Simulation summary

SnO2 [Pbcn]
functional: DFT (r2SCAN)
STH level depth: 1.69 eV
self-trapping energy EST of a hole: 0.60 eV

Dy(IO3)3 [P2_1/c, #14]
functional: DFT (r2SCAN)
STH level depth: 2.10 eV
self-trapping energy EST of a hole: 0.72 eV

In3GaO6 [Ia-3, #206]
functional: DFT (r2SCAN)
STH level depth: 1.05 eV
self-trapping energy EST of a hole: 0.35 eV

Rb6K2Na3InAl4F24 [R3m, #160]
functional: DFT (r2SCAN)
STH level depth: 4.21 eV
self-trapping energy EST of a hole: 2.05 eV

C-type Dy2O3
functional: DFT (r2SCAN)
STH level depth: 1.45 eV
self-trapping energy EST of a hole: 0.48 eV

CeCdF6 [R-3, #148]
functional: DFT (r2SCAN)
STH level depth: 3.06 eV
self-trapping energy EST of a hole: 1.15 eV
self-trapped hole (STH) migration energy: 0.29 eV

Na2Ba2(O2)3 [C2/m]
functional: DFT (r2SCAN)
STH level depth: 2.61 eV
self-trapping energy EST of a hole: 1.14 eV

LaAl3O6 [C2/c]
functional: DFT (r2SCAN)
STH level depth: 2.62 eV
self-trapping energy EST of a hole: 1.13 eV